Task: estimate the GGA-PBEsol result for a neutral vacancy on the nickel sublattice (V_Ni) in Ni2YB2C (I4/mmm) (30-atom supercell).
Answer: average nearest-neighbor outward relaxation at the defect site 0.051 Å and maximum change in position of a host atom 0.097 Å

Q: What does PBE+D3(BJ) give for a neutral vacancy on the molybdenum sublattice (V_Mo) in 2H-MoS2 (P63/mmc) (+1.5% biaxial strain in the (0001) plane, 24-atom supercell)?
A: The average nearest-neighbor outward relaxation at the defect site is 0.006 Å and the maximum change in position of a host atom is 0.041 Å.

Task: estimate the GGA-PBEsol result for a neutral vacancy on the silicon sublattice (V_Si) (site 2 of 3) in ordered Ge0.25Si0.75O2 (Pmmm) (36-atom supercell).
Answer: average nearest-neighbor outward relaxation at the defect site 0.112 Å and maximum change in position of a host atom 0.129 Å

Q: What does r²SCAN give for a neutral Ta-on-Ge antisite in TaTi3Si3Ge (Pmm2) (32-atom cell)?
A: The average nearest-neighbor outward relaxation at the defect site is -0.026 Å and the maximum change in position of a host atom is 0.215 Å.

Task: estimate the GGA-PBE result for a neutral lattice vacancy (v_V) in V (Im-3m) (32-atom supercell).
Answer: average nearest-neighbor outward relaxation at the defect site -0.155 Å and maximum change in position of a host atom 0.155 Å

Q: What does GGA-PBEsol give for a neutral vacancy on the sulfur sublattice (V_S) in ZnCdSSe (R3m) (28-atom supercell)?
A: The average nearest-neighbor outward relaxation at the defect site is -0.301 Å and the maximum change in position of a host atom is 0.585 Å.

Q: What does PBE+D3(BJ) give for a neutral vacancy on the platinum sublattice (V_Pt) in PtSTe (P3m1) (27-atom supercell)?
A: The average nearest-neighbor outward relaxation at the defect site is 0.192 Å and the maximum change in position of a host atom is 0.458 Å.

Q: What does GGA-PBEsol give for a neutral vacancy on the silicon sublattice (V_Si) (site 2 of 3) in Ni6Pt2GeSi3 (Pm) (24-atom supercell)?
A: The average nearest-neighbor outward relaxation at the defect site is -0.018 Å and the maximum change in position of a host atom is 0.178 Å.